DFT results

TiS (space group P-6m2); LAK; Fermi velocity averaged over the Fermi surface 2.465 10⁵ m/s
GePbCSn (space group P3m1); GGA-PBEsol; Fermi velocity averaged over the Fermi surface 3.877 10⁵ m/s
Cd (space group P6/mmm); GGA-PBEsol (remark: doubtful); Fermi velocity averaged over the Fermi surface 13.19 10⁵ m/s
InAuSb2 (space group P3m1), at the lattice parameters of InGaSb2; GGA-PBE (remark: doubtful); Fermi velocity averaged over the Fermi surface 4.182 10⁵ m/s
CsCl-type AgGd; GGA-PBE; Fermi velocity averaged over the Fermi surface 4.463 10⁵ m/s; highest spin magnetic moment among all atomic sites 7.477 μ_B
ordered In0.5Ga0.5S (space group P4/mmm); DFT-LDA (remark: doubtful); Fermi velocity averaged over the Fermi surface 8.544 10⁵ m/s
TaAl2 (space group Fm-3m), at the lattice parameters of MoAl2; GGA-PBE; Fermi velocity averaged over the Fermi surface 3.978 10⁵ m/s
hexagonal MnTe; GGA-PBEsol; Fermi velocity averaged over the Fermi surface 2.865 10⁵ m/s; highest spin magnetic moment among all atomic sites 4.074 μ_B; vs experiment: ordered moment = 5 μB (NiAs type, for Mn)